Calculated properties

[DFT-r2SCAN] HfCe₂O₆ (P3̄m1, #164), uniaxial [0001] strain of -2%: mean strain normal to the load axis = 0.730 %
[DFT-PBEsol] Al₄Ga₂N₃As₃ (P3m1, #156), uniaxial [11̄00] strain of +0.8%: mean strain normal to the load axis = -0.235 %
[DFT-r2SCAN] VWCN (P3m1), -0.8% uniaxial strain along [1-100]: mean strain normal to the load axis = 0.204 %
[DFT-r2SCAN] NbTa₅ (P3̄m1, #164), uniaxial [0001] strain of +1.5%: mean strain normal to the load axis = -0.504 %
[DFT-r2SCAN] Sn4GeTe5 (I4/mmm), +1.5% uniaxial strain along [001]: mean strain normal to the load axis = -0.029 %
[DFT-r2SCAN] Ti3Pt2NiSi3 (P3m1), +2% uniaxial strain along [11-20]: mean strain normal to the load axis = -0.552 %
[HSE06+D3] W₃S₂Se₄ (P3m1, #156), uniaxial [112̄0] strain of +1%: mean strain normal to the load axis = -0.151 %
[DFT-r2SCAN] InPt₃ (I4/mmm, #139), uniaxial [110] strain of +2.4%: mean strain normal to the load axis = -0.918 %
[DFT-r2SCAN] Cu₂ScLuO₂Se₂ (P4mm, #99), uniaxial [110] strain of -1.5%: mean strain normal to the load axis = 0.463 %
[DFT-PBEsol] Al₃Co₂Fe₂Si (P4/mmm, #123), uniaxial [001] strain of +1%: mean strain normal to the load axis = -0.365 %
[DFT-PBEsol] Ce2AgAuSi2 (P3m1), -1.5% uniaxial strain along [1-100]: mean strain normal to the load axis = 0.644 %
[DFT-PBEsol] Fe₆TiGe₄Si₂ (P6/mmm, #191), uniaxial [11̄00] strain of +3% (remark: doubtful): mean strain normal to the load axis = -0.762 %
[DFT-r2SCAN] CaMgGe (P-62m), +2.4% uniaxial strain along [0001]: mean strain normal to the load axis = -0.450 %
[DFT-r2SCAN] Zr₂Si (I4/mcm, #140), uniaxial [110] strain of +2.4%: mean strain normal to the load axis = -0.527 %
[DFT-r2SCAN] SnIn₄Ni₃ (P4mm, #99), uniaxial [110] strain of +0.75%: mean strain normal to the load axis = -0.304 %
[DFT-PBEsol] hexagonal La₂O₃ (P3̄m1, #164), uniaxial [112̄0] strain of +2%: mean strain normal to the load axis = -0.794 %